Task: estimate the PBEsol+DMFT result for the neutral O vacancy (Vac_O) (site 2 of 4) in ZnV₂O₄ (space group R3m) (periodic cell with 28 atoms).
Answer: maximum dynamically screened moment of a d shell in the paramagnetic state 2.177 Bohr magnetons and max. instantaneous d moment 2.418 Bohr magnetons

Q: What does PBEsol+DMFT give for an As substitutional on Mn (As_Mn) in Heusler Co₂MnGa (space group Fm-3m) (12.5% As-doped)?
A: The maximum dynamically screened moment of a d shell in the paramagnetic state is 3.336 Bohr magnetons and the max. instantaneous d moment is 3.536 Bohr magnetons.

Q: What does PBEsol+DMFT give for C15 YCo₂?
A: The maximum dynamically screened moment of a d shell in the paramagnetic state is 0.345 Bohr magnetons and the max. instantaneous d moment is 1.486 Bohr magnetons.

Task: estimate the PBEsol+DMFT result for LaCu7O12 (space group Im-3).
Answer: maximum dynamically screened moment of a d shell in the paramagnetic state 0.160 Bohr magnetons and max. instantaneous d moment 0.984 Bohr magnetons

Task: estimate the PBEsol+DMFT result for Ru₂CuO₆ (space group P4₂/mnm).
Answer: maximum dynamically screened moment of a d shell in the paramagnetic state 0.469 Bohr magnetons, max. instantaneous d moment 1.744 Bohr magnetons and quasiparticle mass enhancement 1/Z 1.528

Task: estimate the PBEsol+DMFT result for Mn2FeGa (space group Fm-3m).
Answer: maximum dynamically screened moment of a d shell in the paramagnetic state 2.140 Bohr magnetons and max. instantaneous d moment 2.730 Bohr magnetons

Q: What does PBEsol+DMFT give for MnRhCoSi (space group F-43m)?
A: The maximum dynamically screened moment of a d shell in the paramagnetic state is 3.614 Bohr magnetons and the max. instantaneous d moment is 3.760 Bohr magnetons.

Q: What does PBEsol+DMFT give for FeCo₂Pt₃Ni₂ (space group P4mm)?
A: The maximum dynamically screened moment of a d shell in the paramagnetic state is 2.434 Bohr magnetons and the max. instantaneous d moment is 2.698 Bohr magnetons.

Task: estimate the PBEsol+DMFT result for Ti₂TaSiGe₅ (space group C2).
Answer: maximum dynamically screened moment of a d shell in the paramagnetic state 0.067 Bohr magnetons, max. instantaneous d moment 1.631 Bohr magnetons and quasiparticle mass enhancement 1/Z 1.080

Task: estimate the PBEsol+DMFT result for neutral Fe on the Bi site (Fe_Bi) in Bi₂FeAlO₆ (space group R-3) (periodic cell with 40 atoms) (remark: not the ground state).
Answer: maximum dynamically screened moment of a d shell in the paramagnetic state 4.794 Bohr magnetons and max. instantaneous d moment 4.814 Bohr magnetons

Task: estimate the PBEsol+DMFT result for Co4Ni6CuRu (space group I4/mmm).
Answer: maximum dynamically screened moment of a d shell in the paramagnetic state 1.185 Bohr magnetons, max. instantaneous d moment 1.721 Bohr magnetons and quasiparticle mass enhancement 1/Z 2.516

Q: What does PBEsol+DMFT give for the (0001) face of Rh₂Pd₃ (space group R-3m) (11.1 Å thick)?
A: The maximum dynamically screened moment of a d shell in the paramagnetic state is 0.443 Bohr magnetons, the max. instantaneous d moment is 1.394 Bohr magnetons and the quasiparticle mass enhancement 1/Z is 1.422.

Q: What does PBEsol+DMFT give for VNbW₂O₁₀ (space group P4mm)?
A: The maximum dynamically screened moment of a d shell in the paramagnetic state is 0.818 Bohr magnetons and the max. instantaneous d moment is 1.575 Bohr magnetons.

Q: What does PBEsol+DMFT give for an Al substitutional on Si (Al_Si) in Pt₂Co₂SiGe (space group P4mm) (site fraction 1/4)?
A: The maximum dynamically screened moment of a d shell in the paramagnetic state is 0.602 Bohr magnetons and the max. instantaneous d moment is 1.480 Bohr magnetons.

Q: What does PBEsol+DMFT give for GeCr₂VSe₆ (space group R3)?
A: The maximum dynamically screened moment of a d shell in the paramagnetic state is 3.274 Bohr magnetons and the max. instantaneous d moment is 3.498 Bohr magnetons.

Q: What does PBEsol+DMFT give for Fe substituting for Ge in inverse Heusler Mn2CoGe (space group F-43m) (1 in 8)?
A: The maximum dynamically screened moment of a d shell in the paramagnetic state is 3.176 Bohr magnetons and the max. instantaneous d moment is 3.402 Bohr magnetons.

Task: estimate the PBEsol+DMFT result for Mo2GaC MAX phase (space group P63/mmc).
Answer: maximum dynamically screened moment of a d shell in the paramagnetic state 0.099 Bohr magnetons and max. instantaneous d moment 1.748 Bohr magnetons

Task: estimate the PBEsol+DMFT result for a S substitutional on P (S_P) in BaPd₂P₄ (space group I4/mmm) (site fraction 1/16).
Answer: maximum dynamically screened moment of a d shell in the paramagnetic state 0.023 Bohr magnetons and max. instantaneous d moment 0.723 Bohr magnetons

Task: estimate the PBEsol+DMFT result for the (110) face of Co₂AlSi (space group Fm-3m) (3.9 Å thick).
Answer: maximum dynamically screened moment of a d shell in the paramagnetic state 0.265 Bohr magnetons, max. instantaneous d moment 1.382 Bohr magnetons and quasiparticle mass enhancement 1/Z 1.462

Task: estimate the PBEsol+DMFT result for FeIr₆Ga₅ (space group C2/m).
Answer: maximum dynamically screened moment of a d shell in the paramagnetic state 2.824 Bohr magnetons and max. instantaneous d moment 2.958 Bohr magnetons

Task: estimate the PBEsol+DMFT result for Pd₄NiAlP (space group P4/mmm).
Answer: maximum dynamically screened moment of a d shell in the paramagnetic state 0.102 Bohr magnetons and max. instantaneous d moment 0.986 Bohr magnetons

Q: What does PBEsol+DMFT give for Ni7Sn (space group P-6m2)?
A: The maximum dynamically screened moment of a d shell in the paramagnetic state is 0.340 Bohr magnetons and the max. instantaneous d moment is 1.048 Bohr magnetons.

Task: estimate the PBEsol+DMFT result for BaCoSi (space group P4/nmm).
Answer: maximum dynamically screened moment of a d shell in the paramagnetic state 0.096 Bohr magnetons and max. instantaneous d moment 1.350 Bohr magnetons

Q: What does PBEsol+DMFT give for a neutral O interstitial in HfFe2B2 (space group I4/mmm) (40-atom cell)?
A: The maximum dynamically screened moment of a d shell in the paramagnetic state is 1.057 Bohr magnetons and the max. instantaneous d moment is 1.987 Bohr magnetons.